Compound	Symmetry	Case	Functional	Result
TlBa2PCl2	#187	-2.25% uniaxial strain along [1-100]	GW (G0W0@LDA)	computed lowest direct bandgap 1.386 eV
AuPF6	Fm-3m	-	mTASK	computed lowest direct bandgap 2.724 eV
ordered PbS0.25Te0.75	#123	-	DFT-PBEsol	atomic volume 31.7 A^3/atom
Ga2Co5Mn	#139	-1% biaxial strain in the (110) plane	PET-OMat-S (machine-learned potential)	atomic volume 11.7 A^3/atom
ZnBeSe2	#8	-0.8% uniaxial strain along [010]	DFT-HSE06	computed band gap 3.44 eV
SnSrS2	#166	-	DFT-PBEsol	min. optical phonon freq. at Γ (imag. as negative) 59.83 cm⁻¹
VW3S6Se2	#156	at 4 GPa	HSE03	maximum local spin moment 0.946 μB
SnGe3Se3Te	#38	-	SevenNet-l3i5 (machine-learned potential)	atomic volume 25.9 A^3/atom